Calculations on the band of the symmetric Hf-O stretch of O bonded to two Hf (mixed with the skeletal bend at Hf bonded to three Cl and two O; one mode per cell) at the reacting site after the step Hf-O-H* + HfCl4 → Hf-O-HfCl3* + HCl (earlier: HfCl4 binds at O-H and loses Cl as HCl, then H2O replaces the grafted group's Cl with OH, releasing HCl (three times)) on hydroxylated (101) face of α-cristobalite SiO₂ with 4.9 OH nm⁻² present as single silanols (supercell cross-section 1.6 nm²) with GGA-PBEsol (remark: the product may have lower forms) yield a ⟨d⟩ of the stretching bonds of 1.954 Å.